Calculated properties

Calculations on zinc blende AlN with Zr on 6.25% of the cation sites and compensating vacancies on 2.08% of the cation sites (stress-free, one quasi-random Al44Zr3N48 cell) with HSE06 on r2SCAN+rVV10 geometries (remark: not checked against measurements) yield an energy referenced to the wurtzite polymorph of 67.1 meV per formula unit.